Al2SbAs (No. 115), Ba_Al, chemically ordered alloy
functional: r²SCAN+rVV10
QTAIM charge of the Ba atom with the defect in the +1 charge state: 1.29 e
QTAIM charge of the Ba atom with the defect in the 0 charge state: 1.28 e
QTAIM charge of the Ba atom with the defect in the -1 charge state: 1.27 e